With HSE06, we obtain for the (100) surface of ScGeO (P4/nmm) (9.2 Å film) (remark: doubtful: it includes the strain energy of another functional's geometry) a surface formation energy of 1.03 J m⁻².
Calculations on a rhombohedral TlRbI2(10-10) slab (R-3m, #166) (film thickness 7.2 Å) with N12-SX (remark: doubtful: it includes the strain energy of another functional's geometry) yield a surface formation energy of 0.17 J m⁻².